First-principles data

the reaction MoH2Cp2* → MoHCp2* + H* on Mo(110) precovered with 1.1 (Cp) per nm², 1.75 nm² cell
functional: harmonic transition-state theory on RPBE//rev-vdW-DF2
remark: it may split as it lands; the barrier may be far too high, as the path may not begin at the reactant's lowest pose; only an estimate, as no saddle converged; may be too fast, as any rise to the separated fragments isn't counted
base-10 logarithm of the forward reaction rate constant in s⁻¹ at 200 °C: 11.6
base-10 logarithm of the forward reaction rate constant in s⁻¹ at 300 °C: 12.0
base-10 logarithm of the forward reaction rate constant in s⁻¹ at 400 °C: 12.3

the reaction CCH2CH2CCCHCHC* → CCHCH2CCCHCHC* + H* on Ru(0001)
functional: harmonic transition-state theory on r²SCAN+rVV10//rev-vdW-DF2
remark: the same calculation in rev-vdW-DF2 missed its lab check on barriers
base-10 logarithm of the forward reaction rate constant in s⁻¹ at 200 °C: 9.2
base-10 logarithm of the forward reaction rate constant in s⁻¹ at 300 °C: 9.8
base-10 logarithm of the forward reaction rate constant in s⁻¹ at 400 °C: 10.3
lg(k_rev/s⁻¹) at 300 °C, site-normalised, unit coverages: 7.2

HCl* dissociation into Cl* and H* on O-covered Ir(111) (5.8 O atoms nm⁻²), 1.03 nm² surface supercell
functional: harmonic transition-state theory on rev-vdW-DF2
remark: this method missed its lab check on clean surfaces' barriers; an adsorbed state may be short-lived
base-10 logarithm of the forward reaction rate constant in s⁻¹ at 200 °C: 11.4
base-10 logarithm of the forward reaction rate constant in s⁻¹ at 300 °C: 11.6
base-10 logarithm of the forward reaction rate constant in s⁻¹ at 400 °C: 11.7

CH2CO* fragmentation step giving CH2* + CO* on an Rh(211) slab
functional: harmonic transition-state theory on r²SCAN+rVV10//rev-vdW-DF2
remark: the same calculation in rev-vdW-DF2 missed its lab check on barriers; the slab's lower magnetic state isn't used
base-10 logarithm of the forward reaction rate constant in s⁻¹ at 200 °C: 9.4
base-10 logarithm of the forward reaction rate constant in s⁻¹ at 300 °C: 10.3
base-10 logarithm of the forward reaction rate constant in s⁻¹ at 400 °C: 10.9
lg(k_rev/s⁻¹) at 300 °C, site-normalised, unit coverages: 2.9
log₁₀ of the surface reaction probability per collision from the gas phase at 300 °C: 0.0